Calculated properties

When YTe in P4/nmm (on the lattice of ScTe) is calculated with HSE06, the calculated band gap is 0.00 eV. When unstrained YTe (Fm-3m) is measured, the band gap is 0 eV (a metal, no gap).